Simulation summary

Ru_Cu at the Al-terminated θ-CuAl2(001)/Ta-terminated WC-type TaN(0001) coincidence interface, on the most loosely packed Cu site, 1.08 nm²/solute, 3:15 matched surface cells, rotated 15°, TaN strained by 0.1%/-3.7% / r2SCAN meta-GGA (remark: not checked against measurements; an idealized interface, with no sites tried inside the TaN) / segregation energy from a substitutional site in bulk CuAl2 (negative if bound): -0.45 eV
Ge substituting for Al at the (112)[1-10] symmetric tilt grain boundary in θ-CuAl2, substituting for Al 2.0 Å from the boundary plane, one solute atom per 0.83 nm² / r2SCAN meta-GGA (remark: not checked against measurements) / segregation energy from a substitutional site in bulk CuAl2 (negative if bound): 0.05 eV
Zn substituted on the Al sublattice at the Al-terminated θ-CuAl2(001) ‖ TiN(001) coincidence interface, solute coverage 1 atom per 0.72 nm², 1:4 coincidence cell, 0° rotation, TiN strained 0.3% and 0.3% / r2SCAN meta-GGA (remark: not checked against measurements; an idealized interface, with no sites tried inside the TiN) / segregation energy from a substitutional site in bulk CuAl2 (negative if bound) (most stable site): -0.04 eV